Computed values

amorphous Ga-Zn oxide (Ga:Zn = 1:5), O atom (bonded to 1 Ga and 3 Zn; 2.81 Å from the defect) at an O vacancy with one H 2.4 Å away (charge -1; as H on metal; the missing O was bonded to 4 Zn; the metals nearest to the vacant site are Zn at 1.6 Å, Zn at 1.6 Å, Zn at 1.8 Å, Zn at 2.3 Å and Zn at 3.2 Å) | r²SCAN (remark: not checked against measurements; a learned potential made the glass; the structure isn't a minimum in HSE06; it may ionize in a larger cell; metals trap two of the electrons, and in HSE06 such forms are almost never as stable as charge +1; without the cell's charged background, about 0.2 eV higher per unit of positive charge; with the core hole its sign may differ) | initial-state O 1s binding-energy shift (relative to its element's mean in the defect-free film) -0.32 eV | initial-state O 1s binding-energy shift (relative to the same atom without the defect) 0.06 eV
a-In-Zn-O (cation ratio In:Zn = 1:3), O atom (bonded to 1 In and 3 Zn; 2.78 Å from the defect) at interstitial H (charge +1; as a hydroxyl; nearest metals Zn at 2.4 Å, Zn at 2.5 Å, In at 2.6 Å, In at 2.9 Å and Zn at 2.9 Å) | r²SCAN (remark: not checked against measurements; a learned potential made the glass; includes a lasting rearrangement of the glass; without the cell's charged background, about 0.2 eV higher per unit of positive charge; with the core hole its sign may differ) | initial-state O 1s binding-energy shift (relative to its element's mean in the defect-free film) -0.10 eV | initial-state O 1s binding-energy shift (relative to the same atom without the defect) -0.02 eV